Simulation summary

Sc₃MoN₅ [Pnma] | r²SCAN | ΔEf -1.5 eV per atom
ScAlO₃ perovskite | r²SCAN | net magnetic moment μ 0.0 μ_B/atom
CuAu-type CuGaSe₂ | r²SCAN | ρ_calc 5.55 g cm⁻³ | ΔE vs. competing phases 11 meV atom⁻¹ | cohesive energy of the solid 3.51 eV per atom; vs experimental value: CuGaSe2 (I-42d): cohesive energy = 3.456 eV per atom (mass spectrometry); CuGaSe2 (chalcopyrite, I-42d): density = 5.56 g/cm³
ScV₂O₆ [Cm] | r2SCAN+U+rVV10 (remark: the magnetic order is undecided) | maximum local magnetic moment 0.69 μB | magnetization 0.10 T | energetic preference for ferromagnetism over the lowest-lying alternative ordering 0.0 meV per magnetic atom